formula & symmetry & case & method & remark & result \\
\hline
TiTaN2 & I41/amd & Pt on Ta's site, an ordered alloy & r²SCAN & - & net Bader charge of platinum -0.01 e; magnetic moment on the Pt atom 0 μ_B; trace of the relaxation volume tensor 8.1 Å3; minimum Pt-N distance 1.99 Å; minimum Pt-Ti distance 2.51 Å \\
low-cristobalite SiO2(101) (single-silanol coverage: 4.9 nm⁻²) & - & band of the O-H stretch of weakly hydrogen-bonded OH bonded to Si (the higher in wavenumber of 2 such; 3 modes per cell) at the reacting site before the step O-H* + Hf(OiPr)4 → O-Hf(OiPr)3* + iPrOH, 1.6 nm² per periodic cell & r2SCAN+rVV10 & - & mean bond distance of the stretching bonds 0.964 Å; longitudinal Cartesian force constant between the bonded atoms 48.9 eV/Å²; H-bond contact distance between H and O 2.55 Å \\
a-InZnO (In:Zn = 1:2) & - & Zn atom (bonded to 5 O; to 6 O without the defect; 2.29 Å from the defect) at an O vacancy with one H 2.9 Å away (charge -1; as H on metal; the missing O was bonded to 4 Zn; the metals nearest to the vacant site are Zn at 1.5 Å, Zn at 1.6 Å, Zn at 1.8 Å, Zn at 2.3 Å and Zn at 3.2 Å) & r²SCAN & not checked against measurements; a learned potential made the glass; it may ionize in a larger cell; metals trap two of the electrons, and in HSE06 such forms are almost never as stable as charge +1; without the cell's charged background, about 0.2 eV higher per unit of positive charge; with the core hole its sign may differ & ΔEB(Zn 1s, initial state) with respect to the pristine-film Zn average 0.10 eV; initial-state ΔBE(Zn 1s) vs. the same atom without the defect 0.14 eV \\
In-Ga-Zn oxide (amorphous, 1:4:1 metal atomic ratio) & - & Ga atom (bonded to 5 O; 2.89 Å from the defect) at interstitial H (charge +1; as a hydroxyl; nearest metals Zn at 2.4 Å, Ga at 2.6 Å, In at 2.7 Å, Ga at 2.9 Å and Ga at 3.3 Å) & r²SCAN & not checked against measurements; a learned potential made the glass; without the cell's charged background, about 0.2 eV higher per unit of positive charge; with the core hole its sign may differ & ΔEB(Ga 1s, initial state) with respect to the pristine-film Ga average -0.11 eV; initial-state ΔBE(Ga 1s) vs. the same atom without the defect 0.06 eV \\
nickel monosilicide & #62 & V_Ni–Br complex & PBEsol on rescaled r2SCAN geometries & not checked against measurements; the small cell strains the interstitial, raising its energy & log10 of the vacancy concentration per host atom required to trap 50% of the Br at 100 °C -27.6; log10 of the vacancy concentration per host atom required to trap 50% of the Br at 400 °C -15.5; log10 of the vacancy concentration per host atom required to trap 50% of the Br at 800 °C -9.9 \\
oxidation of the Si-H bond of Si(SiH3)2(OH)-H by peracetic acid in HF-containing aqueous solution, Si(SiH3)2(OH)-H modelling Si & - & microsolvated with 3 more H2O, 1 mol/L etchant, pre-formed etchant complex, alternative route, oxidation in a single step & LC-ωPBE-D3(BJ)/SMD//B3LYP-D4 & this method missed its lab check & effective activation Gibbs energy at 25 °C (maximum rise above the lowest preceding minimum, reactants included) 151.1 kJ/mol \\
zinc-blende ZnS & F-43m & vacancy of S, net spin 0 μB at charge 0 and 1 μB at charge -1 & r²SCAN & such barriers missed their lab check, and real ones can be far lower & classical e⁻ capture barrier (CCD curve crossing, q_initial = 0) 0.10 eV; classical hole trapping barrier from configuration-coordinate potential energy curves, defect charge -1 before capture 2.39 eV \\
tantalum diboride & #191 & Pd hopping between interstitial positions & PBEsol on r2SCAN geometries & not checked against measurements & activation energy for migration within the (001) plane 4.22 eV; upper bound on the migration barrier for three-dimensional diffusion 4.22 eV; solution energy at the highest saddle point, relative to bulk Pd 10.92 eV; energy of the true interstitial relative to the lowest-energy configuration, in which it occupies a host site 4.05 eV; activation energy for migration as a true interstitial, with no stop on a host atom's site 0.16 eV \\
a-GaZnO (Ga:Zn = 2:1) & - & metal with a share of the trapped electrons at interstitial H (charge -1; with two electrons trapped on metals) & HSE06 ΔSCF on r2SCAN geometries & not checked against measurements; a learned potential made the glass; some sites aren't minima in HSE06; most sites include a lasting rearrangement of the glass & Ga 2p XPS BE shift variability between sites where the probed atom is Ga (1 SD, n = 39) 0.27 eV \\
isolated slab with 6 metal-atom layers built from bulk ferroelectric Pca21 Hf0.5Zr0.5O2 in the (100) orientation & - & polar axis c, Hf and Zr in alternate planes, 1×2 cell, bare, doped with 1 Ce for Hf per 51 Å² cell, dopants in the outermost cation layer at the face with the lower vacuum level before doping & one-shot HSE06 on r2SCAN+rVV10 orbitals and geometries & the same calculation in r2SCAN+rVV10 missed its lab check; the doped film is only metastable; includes a lasting rearrangement of the host & ΔE_seg(Ce) relative to the middle of the film, < 0 if favorable -0.891 eV per Ce \\
thermal ALD of MoSi2 on Mo/Si-terminated tetragonal MoSi2(110) from MoF6, then SiH4, then H2 & - & doses: 10 Pa for 2 s then 100 Pa for 10 s then 100 Pa for 10 s, with 5 s purges & a mean-field microkinetic model on rev-vdW-DF2 (worse than guessing on published processes) & this model missed its lab check; some by-products' volatility is assumed; saturation is unsure, as dense layers rebuild the surface; the precursor may go on decomposing, so the real window may end far lower; the film may be impure; by-products leave only because the model's crowding weakens their binding; a dose's limit may be the assumed depth at some temperatures & minimum ALD-window substrate temperature (50–400 °C scanned) 75 °C; atomic layer deposition window, upper temperature (scanned 50–400 °C) 400 °C \\
β-Si3N4(0001), surface coverage 6.0 NH2 nm⁻² and 6.0 NH nm⁻² & - & reaction N-HfCl3* + N2H4 → N-HfCl2(NHNH2)* + HCl (co-reactant's ligand exchange; following N-H* + HfCl4 → N-HfCl3* + HCl; the grafted Hf is bonded to one N and three NH2 of the surface), in-plane supercell area 1.50 nm² & ωB97M-V//r2SCAN+rVV10 & r2SCAN+rVV10 missed its lab check on barriers; a higher saddle may lie on the way & E_act, greatest rise from an energy minimum to a first-order saddle point 1.50 eV \\
tungsten monocarbide & #187 & Ti diffusion by exchange with a vacancy, substitutional on the W site, paired with V_W & PBEsol on r2SCAN geometries & not checked against measurements; may not be converged with the cell's size & vacancy–solute binding energy, positive for attraction 0.38 eV \\
gaseous HfF(NMe2)2 & - & name: bis(dimethylamido)fluorohafnium & binary-encounter-Bethe (BEB) theory on G0W0 levels//ωB97X-D3(BJ) & not checked against measurements & maximum total electron-impact ionization cross section 23.4 Å²; peak position of the electron-impact ionization cross section 74 eV \\
gaseous HI & - & name: hydrogen iodide & G0W0@ωB97X-D3(BJ)//ωB97X-D3(BJ) & not checked against measurements & IE of occupied level 3, numbered from the top with degenerate levels merged 21.9 eV \\
RuCl2(CO)2* → RuCl(CO)2* + Cl* on Al/Ru-terminated RuAl(110) & - & - & harmonic transition-state theory on r2SCAN+rVV10//rev-vdW-DF2 & the same calculation in rev-vdW-DF2 missed its lab check on barriers; the slab's lower magnetic state isn't used & log10 of the forward rate constant in s⁻¹ at 200 °C 8.8; log10 of the forward rate constant in s⁻¹ at 300 °C 9.5; log10 of the forward rate constant in s⁻¹ at 400 °C 10.0; 300 °C reverse rate constant per site at unit coverages, log10(k/s⁻¹) 9.0 \\
hydroxylated bixbyite Y2O3(111), with 3.1 bridging OH per nm² & - & band of the Mo-Cl stretch of Cl bonded to Mo (mixed with the skeletal bend at Mo bonded to Cl and three O; one mode per cell) at the reacting site after the step O-H* + MoO2Cl2 → O-MoO2Cl* + HCl, 1.9 nm² cell & r2SCAN+rVV10 & such values missed their lab check in r2SCAN+rVV10; the product may have lower forms & harmonic frequency 450 cm⁻¹; harmonic wavenumber after deuteration (H → D) 452 cm⁻¹ \\
a-InGaO (In:Ga = 2:1) & - & H atom (neighbours Ga at 1.57 Å (which has 4 O), In at 2.10 Å (3 O); nearest O at 2.41 and 2.69 Å) at an O vacancy holding one H (charge -1; as H on metal; the missing O was bonded to 1 In and 2 Ga; nearest metals In at 1.5 Å, Ga at 2.1 Å, Ga at 2.1 Å, In at 3.2 Å and Ga at 3.4 Å) & HSE06 on r2SCAN geometries & such values missed their lab check, which had only other elements; a learned potential made the glass; the structure isn't a minimum in HSE06; it may ionize in a larger cell; metals trap two of the electrons, and in HSE06 such forms are almost never as stable as charge +1 & electric quadrupole coupling constant C_Q of the ²H nucleus 0.080 MHz; quadrupole asymmetry parameter η 0.13 \\
CoSi2-on-CoSi2(110) thermal ALD (Co/Si-terminated starting surface, Co(CH2CHCH2)(CO)3 pulse then SiH4 pulse) & - & doses: 10 Pa for 2 s then 100 Pa for 10 s, with 5 s purges & a mean-field microkinetic model on optB88-vdW//rev-vdW-DF2 (worse than guessing on published processes) & this model missed its lab check; the model has no sink for the precursor's carbon, so any that stays limits growth; no growth of CoSi2, with solid C favoured; that may be false, as this functional puts deposition too far uphill; not yet steady & net Co atom uptake per ALD cycle at 400 °C 0.027 atoms/nm²; net Si atom uptake per ALD cycle at 400 °C 0.054 atoms/nm² \\
fluorite calcium difluoride & - & H_i-Y_Ca associate, charge 0, C4v symmetry, local vibrational mode: the 2nd highest of 3, 2-fold degenerate & HSE06 at r2SCAN's lattice & - & harmonic vibrational frequency 1013 cm⁻¹ \\
rutile germanium(IV) oxide & - & Ni_Ge, total magnetic moment 1 μB for q = -1 and 2 μB for q = -2 & HSE & - & ΔQ in the one-dimensional configuration coordinate diagram (-1/-2) 1.18 amu^½ Å; maximum atomic displacement between charge states -1 and -2 0.11 Å \\
wurtzite AlN & P63mc & B on Al's site next to Li on Al's site, charge -2 & r²SCAN & such values missed their lab check, which had only other elements & initial-state chemical shift of the aluminum 2p binding energy for one atom 4.1 Å from the centre of the defect, referenced to the perfect lattice -1.19 eV \\
In-Ga-Zn oxide (amorphous, 4:1:1 metal atomic ratio) & - & O atom (neighbours Ga at 1.86 Å (which has 4 O), Zn at 1.96 Å (4 O), In at 2.07 Å (5 O)), undefected host, quenched structure no. 7, broadening width 1 eV, energies corrected to reproduce the experimental peak in ZnO & LAK with a full core hole on r2SCAN geometries & such values missed their lab check; a learned potential made the glass & leading-edge position of the O K-edge XAS at σ_abs = 0.25 Mb 531.90 eV; E_centroid (O K-edge XAS, 528–548 eV) 538.65 eV; location of the 1st of 3 maxima in the O K-edge absorption cross-section 534.5 eV; position of the 2nd of 3 oxygen K-edge absorption peaks 536.2 eV; O K-edge absorption peak energy (3rd of 3 peaks) 544.5 eV \\
single Zr atom adsorbed at an A-type, square-microfaceted step of Co(0001) & - & - & RPBE & - & shortest distance to an Co atom at the bottom of the step 2.46 Å; Bader net atomic charge at the bottom of the step 1.13 e; absolute value of the Hirshfeld magnetic moment at the step's foot 0.76 μ_B \\